We ran DFT-r2SCAN on Ir on Ru's site at the I2 stacking fault on (0001) in Ru [P63/mmc] and found that its iridium Bader net charge at the nearest site to the fault plane is -0.44 e, its nearest-neighbour distance of Ir at the site closest to the fault plane is 2.655 Å, its iridium Bader net charge away from the fault (bulk-like site) is -0.43 e, its Ir nearest-neighbour distance far from the fault plane is 2.649 Å and its V$_{rel}$ (far from the fault) is 0.7 Å³. We ran optB88-vdW//rev-vdW-DF2 on the surface reaction CpH_ads → Cp_ads + H_ads on NbSi$_{2}$(10$\bar{1}$2) with Si termination (remark: the same calculation in rev-vdW-DF2 missed its lab check; the surface itself rearranges) and found that its intrinsic activation energy of the surface step, from the adsorbed reactant is 1.02 eV and its transition-state energy referenced to the vapour-phase reactant is -0.32 eV. When an O vacancy near the o-Hf$_{0.5}$Zr$_{0.5}$O$_{2}$(100)/a-SiO$_{2}$ interface (1.8 Å into the orthorhombic Hf0.5Zr0.5O2 from interface 1, at a site bonded to 2 Hf + 1 Zr, Fermi level at the VBM of orthorhombic Hf0.5Zr0.5O2, against O2 molecules) is calculated with HISS (remark: one site in one model; not checked against measurements), the ΔH$_{f}$ (q = +1) is 2.13 eV, the ΔH$_{f}$ (q = 0) is 6.80 eV, the ΔH$_{f}$ (q = -1) is 12.76 eV and the ΔH$_{f}$ (q = -2) is 18.63 eV. We ran DFT-r2SCAN on an Zn atom inserted into amorphous ZrO$_{2}$ (charge 0 e, most stable site in each amorphous cell, cell-averaged) (remark: this method missed its lab check; a learned potential made the glass; charge or spin leaves the guest in some cells) and found that its nearest-neighbour distance from Zn is 2.12 Å. When SF$_{6}$ adsorption on Si(100)-2×1 with a single H on each atom of every dimer (not dissociated, surface concentration 0.85E14 cm-2) is calculated with r²SCAN+rVV10 (remark: at best metastable, as a reacted form is lower in r2SCAN+rVV10), the surface preparation energy (distortion to the adsorption geometry) is 0.00 eV, the energy cost of distorting the adsorbate from its free geometry to its adsorbed geometry is 0.00 eV, the adsorbate-slab interaction energy, excluding deformation energies is -0.23 eV and the nonlocal dispersion contribution to the adsorption energy is -0.19 eV. When Ge-H cleavage in Ge(GeH$_{3}$)$_{2}$(OH)-H by F⁻ (Ge cluster model, aqueous) (3 more waters included explicitly, 1 mol dm⁻³ etchant, proceeds directly with no adduct) is calculated with r²SCAN-D4/SMD//B3LYP-D4 (remark: this method missed its lab check; no saddle was found, so a constrained structure stands in for it), the G(TS1) − G(separated reactants) for Ge-F formation and Ge-H cleavage at 25 °C is 135.5 kJ mol⁻¹. When the reaction TaCl$_{4}$I(g) → TaCl$_{3}$I(g) + Cl(g) is calculated with PBE0-D3(BJ)//ωB97X-D3(BJ) (remark: not checked against measurements), the bond dissociation energy at 0 K is 3.59 eV. We ran LAK on r²SCAN geometries on an O atom (bonded to 1 In, 1 Ga and 1 Zn; 2.77 Å from the defect) at an O vacancy (charge 0; the missing O was bonded to 1 In, 1 Ga and 2 Zn; nearest metals Ga at 1.7 Å, In at 1.8 Å, Zn at 2.5 Å, Zn at 2.6 Å and Ga at 3.4 Å) in amorphous InGaZnO4 (cooled at 270 K/ps) (remark: such values missed their lab check; a learned potential made the glass) and found that its ¹⁷O quadrupolar coupling constant C_Q is 5.05 MHz. We ran B2GP-PLYP-D3(BJ)//ωB97X-D3(BJ) on gaseous Pd(OAc)⁺ (singlet, cation of: (acetato)palladium) and found that its E$_{el}$(S = 1) − E$_{el}$(S = 0) is 0.54 eV. We ran RPBE//rev-vdW-DF2 on the loss of one H atom from adsorbed CCCHCHCC to the Al/Ir-terminated IrAl(110) surface, leaving CCCHCCC* and H* (remark: a much lower path may exist) and found that its intrinsic activation energy of the surface step, from the adsorbed reactant is 2.20 eV. When a Cl atom (in Cl2Si; bonded to Si; one of 2 alike) of the adsorbed product of the step O-Si(nPr)Cl2* + H → O-SiCl2* + C3H8 (earlier: Si(nPr)Cl3 binds at O-H and loses Cl as HCl) on (101) face of alpha-cristobalite SiO$_{2}$ carrying 4.9 hydroxyls per square nanometre as single silanols (adsorption density 0.61 nm⁻²) is calculated with PBEsol ΔSCF on r²SCAN+rVV10 geometries (remark: not checked against measurements; the product may have lower forms), the core-level Cl 2p3/2 binding-energy shift (relative to Cl bonded to Si in gaseous Si(nPr)Cl3) is -0.38 eV. When the aqueous conversion of [TiO(C2F3O2)(OH)(H2O)3] (octahedral, singlet, ligand bound by 1 carboxyl O) to [Ti(C2F3O2)(OH)3(H2O)2] (octahedral, singlet, ligand bound by 1 carboxyl O) (balanced by liquid water; ligand, in any protonation state: trifluoroacetate) is calculated with ωB97M-V/SMD//B3LYP-D4 with 12 explicit outer waters and a learned potential's vibrations (remark: not checked against measurements; unsure by about 10 kJ/mol), the standard ΔG at 25 °C is 10.0 kJ mol⁻¹. When a freestanding Hf$_{0.5}$Zr$_{0.5}$O$_{2}$ membrane with ($\bar{1}$01) faces and 16 cation layers, derived from the monoclinic P21/c polymorph (alternating Hf/Zr atomic layers, clean surfaces) is calculated with one-shot HSE06 on r²SCAN+rVV10 orbitals and geometries (remark: this method missed its lab check; the k-mesh can miss a band edge), the IE from the bulk valence band edge (two-face mean) is 7.62 eV. When lithium at the cadmium position in wurtzite cadmium sulphide is calculated with DD-RSH-CAM (remark: this method missed its lab check), the most positive thermodynamically stable charge state is 1 e and the minimum stable charge state is -1 e. We ran r²SCAN+rVV10 on the reaction Si-CH3 + NH3 → Si-NH2 + CH4 of one molecule with one Si-CH3 bond in a-SiCN:H (39 at.% H, Si$_{36}$N$_{22}$C$_{28}$H$_{54}$) (product geometry after breaking one typical 1.87 Å bond that joined the target Si (neighbors: 1 N, 3 C) to the leaving C (neighbors: 3 H, 1 Si, angles to this bond 105°, 113° and 116°)) (remark: the glass is a bond-switching model) and found that its Bader atomic charge Q of the attacked silicon centre is 2.97 e and its net atomic charge of the molecule's N from Bader analysis is -1.61 e. When wurtzite AlN with Zn on 8.33% of the cation sites and Ge on 8.33% of the cation sites (stress-free, one quasi-random Al40Zn4Ge4N48 cell, single domain) is calculated with DFT (LDA) (remark: not checked against measurements), the e33 is 1.51 C m⁻², the e31 is -0.63 C m⁻², the e15 is -0.37 C m⁻² and the e$_{31}$,eff of a substrate-clamped thin film is -1.08 C m⁻². When a self-supporting film (orientation (0001), thickness 2.16 nm) of TaN (tantalum mononitride) [P$\bar{6}$m2, hexagonal] (15 atomic layers, Ta-terminated on both sides, T = 300 K, transport along [1$\bar{1}$00]) is calculated with RPBE on rescaled r²SCAN geometries (remark: not checked against measurements; functionals differ widely on its moments), the ballistic conductance per unit width for a Fermi level shift of -0.2 eV is 11.8 G₀/nm, the ballistic conductance per unit width for a Fermi level shift of -0.1 eV is 10.9 G₀/nm, the ballistic conductance per unit width for a Fermi level shift of +0.1 eV is 7.41 G₀/nm and the ballistic conductance per unit width for a Fermi level shift of +0.2 eV is 5.79 G₀/nm. When the gas-phase reaction Zr(OMe)3(OiPr) → ZrH(OMe)3 + Me2CO is calculated with transition-state theory on r²SCAN-D4//ωB97M-V (remark: not checked against measurements; the saddle lies below the separated products), the decadic logarithm of k∞ in s⁻¹ at a temperature of 200 °C is -6.7, the decadic logarithm of k∞ in s⁻¹ at a temperature of 300 °C is -3.2 and the decadic logarithm of k∞ in s⁻¹ at a temperature of 400 °C is -0.7. We ran harmonic transition-state theory on r²SCAN+rVV10//rev-vdW-DF2 on HCl* + * → Cl* + H* on Si-terminated TaSi$_{2}$(10$\bar{1}$2), with * a surface site (remark: the same calculation in rev-vdW-DF2 missed its lab check on barriers) and found that its log10 of the forward rate coefficient in s⁻¹ at 200 °C is 11.2, its log10 of the forward rate coefficient in s⁻¹ at 300 °C is 11.3, its log10 of the forward rate coefficient in s⁻¹ at 400 °C is 11.3, its log10 of the site-normalized backward rate constant in s⁻¹ at unit coverages, 300 °C is -1.6 and its log10 γ at 300 °C, γ = reaction probability per gas-surface collision is -0.8. When Ge (Fd-3m) with Al on 0.463% of the Ge sites (2.0×10²⁰ cm⁻³) (periodic array of neutral dopants, at the undoped r2SCAN lattice, conduction band edge taken at L) is calculated with DFT-r2SCAN (remark: the same calculation in HSE06 missed its lab check), the relative SOC shift of the hole optical mass in the pristine crystal under equivalent rigid-band hole doping is 19 %. When wurtzite AlN doped with 50% Sc on the cation sites (single-domain (0001) epitaxial film, -1% biaxial strain, alloy modeled by one Al$_{24}$Sc$_{24}$N$_{48}$ SQS) is calculated with r²SCAN+rVV10 (remark: not checked against measurements), the stiffness coefficient C11 is 289 GPa, the stiffness coefficient C12 is 165 GPa, the stiffness coefficient C13 is 142 GPa, the stiffness coefficient C33 is 140 GPa and the stiffness coefficient C44 is 107 GPa. We ran ωB97X-D3(BJ) on the reactant-complex minimum on the gas-phase potential energy surface for Si(CH$_{3}$)$_{3}$(OCH$_{3}$) + Si(NH$_{2}$)(OSiH$_{3}$)$_{3}$ → Si(CH$_{3}$)$_{3}$(NHSi(OSiH$_{3}$)$_{3}$) + CH$_{3}$OH (singlet; second reactant: a molecular model of an amino group on oxide; surface modeled: silicon oxynitride) and found that its silicon–oxygen distance for the bond that the reaction cleaves is 1.67 Å, its Si-O Mayer bond order (bond broken by the reaction) is 1.00, its hydrogen–nitrogen distance for the bond that the reaction cleaves is 1.01 Å, its H-N Mayer bond order (bond broken by the reaction) is 0.92, its Si-N bond distance (bond that forms during the reaction) is 4.13 Å and its Mayer bond order (MBO) of the Si–N bond created during the reaction is 0.00. We ran DFT-r2SCAN on interstitial molecular O$_{2}$ in amorphous In-Ga-Zn-O with In:Ga:Zn of 1:1:4 (charge -2, as a peroxide ion, with O bonded to Ga at 1.98 Å, In at 2.17 Å, and O bonded to Zn at 1.98 Å, Zn at 2.06 Å) (remark: a learned potential made the glass) and found that its length of the O-O bond is 1.480 Å, its harmonic wavenumber of the highest localised defect vibration (host immobilised) is 865 cm⁻¹ and its mean QTAIM charge of those O atoms is -0.71 e. We ran DFT-HSE06 on Ge on Ga's site next to a vacancy of Ga in beta-Ga2O3 [C2/m] (charge -1, spin 1/2, on the Ga site with 4 O at a mean 1.84 Å and the Ga site with 4 O at a mean 1.84 Å, about Cs symmetry, nucleus: Ga with 4 O at 1.83 to 1.87 Å, 4.14 Å from the atom with the most spin, mean of 2 alike) (remark: this charge is never the stable one) and found that its ∫(ρ↑ − ρ↓) dV over the atom's Voronoi cell is 0.000 electrons and its integrated d spin density inside the atomic PAW sphere is 0.001 electrons. We ran DFT-r2SCAN on an In atom (bonded to 5 O; to 6 O without the defect; 2.31 Å from the defect) at an O vacancy (charge 0; the missing O was bonded to 1 In and 2 Ga; nearest metals Ga at 1.5 Å, Ga at 1.6 Å, In at 2.3 Å, Zn at 3.1 Å and Ga at 3.4 Å) in amorphous InGaZnO_x (In/Ga/Zn molar ratio 1/1/2) (remark: not checked against measurements; a learned potential made the glass; with the core hole its sign may differ) and found that its initial-state ΔBE(In 1s) vs. the In mean in the defect-free film is 0.23 eV and its initial-state ΔBE(In 1s) vs. the same atom without the defect is 0.45 eV. When one He atom in a-SiCN:H (21 at.% H, Si$_{46}$N$_{32}$C$_{26}$H$_{28}$) (transition state at the bottleneck of one simulation cell, in a ring of 10 Si, 6 C and 4 N atoms, centered 1.73 Å from the nearest atom of the unperturbed glass, shortest contact He–H 1.93 Å) is calculated with r²SCAN+rVV10 (remark: the glass is a bond-switching model), the guest harm. vib. freq. (highest, glass fixed) is 420 cm⁻¹ and the ω$_{harm}$ of the guest (2nd highest mode, fixed host) is 190 cm⁻¹. When a C atom (in CO; bonded to O, and to Ge of the surface) of reacted Mo(CO)6 (split into C5MoO5 (on Ge) and CO (on Ge)) on bare Ge(100) p(2×2) surface with tilted dimers (adsorption density 0.78 nm⁻²) is calculated with HSE06 ΔSCF on r²SCAN+rVV10 geometries (remark: its lab check passed, but had no case like this; other products may be lower; less sure, as electrons probably drifted into a level that the hole pulls down), the C 1s BE (vs. E$_{vac}$ of the adsorbate-free surface, one-point calibration to experiment) is 292.02 eV. When Se on N's site in wurtzite AlN [P63mc] (charge +1, no free-carrier scattering, 1e20 defects/cm³, averaged over directions) is calculated with HSE06 (partly with r²SCAN force constants) + T-matrix and Boltzmann transport (remark: the same calculation in r2SCAN missed its lab check on dopants that give free carriers; the defect's scattering is probably a little low), the κ$_{L}$ at 200 K is 186 W m-1 K-1, the κ$_{L}$ at 400 K is 104 W m-1 K-1 and the κ$_{L}$ at 600 K is 75.3 W m-1 K-1. We ran PBEsol + non-self-consistent spin-orbit coupling on rescaled r²SCAN geometries on a free-standing 1.34 nm thick (110) film of Mo [Im-3m] (6 atomic layers, 300 K, current along [1-1-1]) (remark: not checked against measurements) and found that its G$_{ball}$/W is 24.2 G₀/nm, its ballistic conductance per unit cross-sectional area is 1.41 ×10¹⁵ S/m², its (G$_{bal}$/A)/(G$_{bal}$/A)_bulk is 1.10 and its bulk-normalized conductivity (CRTA, same τ as bulk) is 0.900. We ran B2GP-PLYP-D3(BJ)//ωB97X-D3(BJ) on the gas-phase dissociative electron attachment e⁻ + SH(NMe2) → S(NMe2)⁻ + H (remark: not checked against measurements) and found that its 0 K thermochemical limit for the reaction is 1.70 eV. When an O vacancy near the interface of amorphous Al2O3 on β-Ga2O3(-201) (1.1 Å into the β-Ga2O3 from interface 1) is calculated with DFT-HSE06 (remark: one site in one model; a metastable level; this method missed its lab check), the thermodynamic transition level ε(+2/+1) relative to the β-Ga$_{2}$O$_{3}$ VBM is 2.77 eV and the thermodynamic transition level ε(+1/0) relative to the β-Ga$_{2}$O$_{3}$ VBM is 1.99 eV. We ran ωB97M-V//r²SCAN+rVV10 on the ligand transfer F* + SiHCl(CH3)2 → Cl* + SiHF(CH3)2, which hands Cl to a top Zn atom (originally bonded to 5 F) on ZnF$_{2}$ surface with (110) orientation (surface unit cell of 1.65 nm²) (remark: not checked against measurements) and found that its pre-reaction adsorption energy, negative for a bound state is -1.04 eV, its reaction energy from the separated reactants to the separated products is -0.49 eV, its energy of the adsorbed product state with respect to the separated reactants is -1.04 eV, its product desorption energy is 0.55 eV and its energy of the separated products relative to the separated reactants, in the most stable surface configuration found is -0.67 eV.